Compound & Case & Functional & Remark & Relative energy of the initial state (zero: separated neutral dangling bond and H$_2$ gas molecule) [eV] & Relative energy of the transition state (zero: separated neutral dangling bond and H$_2$ gas molecule) [eV] & Relative energy of the final state (zero: separated neutral dangling bond and H$_2$ gas molecule) [eV] \\
\hline
Ge3≡Ge• dangling bond near the GeO$_2$/Ge(111) interface & 0.9 Å into the Ge from interface 2, total charge 0, reaction: Ge• + H2 → Ge-H + H & r2SCAN+rVV10 & one path at one site in one model; the released atom ends up bonded, not free; not checked against measurements & -0.02 & 1.35 & 0.59 \\